Calculations on a (100)-oriented surface of monoclinic Hf$_2$Nb$_3$TiC$_6$ (C2/m, No. 12) (9.5 Å thick layer) with vdW-DF-C09 (remark: doubtful: it includes the strain energy of another functional's geometry) yield a surface energy σ of 4.00 J/m^2.
Calculations on cubic Zr$_4$OsRu$_3$Fe$_4$Sn$_4$ (P$\bar{4}$3m, No. 215) with r2SCAN+rVV10 yield an E$_{form}$ of -0.31 eV per atom.
Calculations on rhombohedral MnNiF$_6$ (R$\bar{3}$, No. 148) with r2SCAN+rVV10 yield a largest local spin magnetic moment μ$_{spin}$ of 2.643 μB.
With PBEsol+DMFT, we obtain for Co2C (Pnnm) a largest paramagnetic-state d-shell local moment at long times of 0.211 μB, a maximum short-time (τ = 0) d-shell moment of 1.451 μB and a mass enhancement factor of 1.511.